Computed values

Mg5In6Al (Immm), (001)-oriented surface, 13.6 Å thick film; HSE06 (remark: doubtful: it includes the strain energy of another functional's geometry); surface energy per unit area: 0.60 J/m²
Ti3Ir2NiGa3 (P-62m), (10-10)-oriented surface, 6.1 Å thick film; MACE-MPA-0 (machine-learned potential); surface energy per unit area: 2.20 J/m²